SrPu(BO3)2 [R-3, rhombohedral] by r²SCAN+U → 6d-projected electron count per Pu site in the occupied bands 1.4, DOS-weighted average of E − E_VBM over occupied Pu 6d states -3.83 eV, 5f-projected electron count per Pu site in the occupied bands 4.7, DOS-weighted average of E − E_VBM over occupied Pu 5f states -1.25 eV, 2p-projected electron count per B site in the occupied bands 1.0, DOS-weighted average of E − E_VBM over occupied B 2p states -4.62 eV
HfNi3Pt4 [I4/mmm] by r2SCAN meta-GGA → 5d-projected electron count per Hf site in the occupied bands 3.0, DOS-weighted average of E − EF over occupied Hf 5d states -3.75 eV, 3d-projected electron count per Ni site in the occupied bands 8.8, DOS-weighted average of E − EF over occupied Ni 3d states -1.94 eV, 5d-projected electron count per Pt site in the occupied bands 9.0, DOS-weighted average of E − EF over occupied Pt 5d states -3.83 eV
ScZrAg6 [C2/m, monoclinic] by r2SCAN meta-GGA → 3d-projected electron count per Sc site in the occupied bands 1.8, DOS-weighted average of E − EF over occupied Sc 3d states -2.13 eV, 4d-projected electron count per Zr site in the occupied bands 3.2, DOS-weighted average of E − EF over occupied Zr 4d states -2.20 eV, 4d-projected electron count per Ag site in the occupied bands 9.8, DOS-weighted average of E − EF over occupied Ag 4d states -5.20 eV
EuNb8O14 [Pbam] by r2SCAN meta-GGA → 5d-projected electron count per Eu site in the occupied bands 0.7, DOS-weighted average of E − EF over occupied Eu 5d states -5.80 eV, 4f-projected electron count per Eu site in the occupied bands 6.9, DOS-weighted average of E − EF over occupied Eu 4f states -0.22 eV, 4d-projected electron count per Nb site in the occupied bands 3.1, DOS-weighted average of E − EF over occupied Nb 4d states -4.10 eV
LaHfGe [I4/mmm, tetragonal] by r2SCAN meta-GGA → 5d-projected electron count per La site in the occupied bands 2.1, DOS-weighted average of E − EF over occupied La 5d states -1.64 eV, 4f-projected electron count per La site in the occupied bands 0.1, DOS-weighted average of E − EF over occupied La 4f states -1.26 eV, 5d-projected electron count per Hf site in the occupied bands 2.9, DOS-weighted average of E − EF over occupied Hf 5d states -1.75 eV
Ag2CuPO4 [P1] by r2SCAN meta-GGA → 2p-projected electron count per O site in the occupied bands 5.1, DOS-weighted average of E − E_VBM over occupied O 2p states -4.83 eV
Sc8As3Se4S [R-3m, rhombohedral] by r2SCAN meta-GGA → 4p-projected electron count per Se site in the occupied bands 4.8, DOS-weighted average of E − EF over occupied Se 4p states -4.89 eV, 3p-projected electron count per S site in the occupied bands 4.8, DOS-weighted average of E − EF over occupied S 3p states -5.60 eV
C20H18N4O12S2 [P-1, triclinic] by r²SCAN+rVV10 → 2p-projected electron count per N site in the occupied bands 3.5, DOS-weighted average of E − E_VBM over occupied N 2p states -6.86 eV, 3p-projected electron count per S site in the occupied bands 1.5, DOS-weighted average of E − E_VBM over occupied S 3p states -6.99 eV